Crystal, Symmetry, Functional, Result
Sc4TiCo5, P4/mmm, r²SCAN + spin-orbit coupling, "orbital moments (spins along c, Ti) -0.015 μB; orbital moments (spins along a, Ti) -0.017 μB"
MnNi5As, P4/mmm, r²SCAN + spin-orbit coupling, "orbital moments (spins along c, Mn) 0.015 μB; orbital moments (spins along a, Mn) 0.015 μB"
MnRhSi, Pnma, r²SCAN + spin-orbit coupling, "orbital moments (spins along a, Mn) 0.021 μB; orbital moments (spins along a, Si) 0.001 μB; orbital moments (spins along c, Mn) 0.020 μB; orbital moments (spins along c, Rh) 0.015 μB; orbital moments (spins along c, Si) -0.002 μB"
PdPt3, I4/mmm, r²SCAN + spin-orbit coupling, "orbital moments (spins along c, Pd) -0.012 μB; orbital moments (spins along [110], Pd) -0.024 μB"